gaseous GaHBr⁺ (singlet, cation of: bromohydridogallium) was studied in ωB97X-D3(BJ), where its harmonic vibrational frequency of mode 1 of 4 (ascending order) equals 394 1/cm, its harmonic vibrational frequency of mode 2 of 4 (ascending order) equals 463 1/cm, its harmonic vibrational frequency of mode 3 of 4 (ascending order) equals 465 1/cm and its harmonic vibrational frequency of mode 4 of 4 (ascending order) equals 2186 1/cm.